Computed values

Compound	Functional	Remark	Thermochemical threshold energy at 0 K [eV]
the gas-phase dissociative ionization e⁻ + InH2(NHtBu) → InH(NHtBu)⁺ + H + 2 e⁻	ωB97M-V//ωB97X-D3(BJ)	not checked against measurements	9.26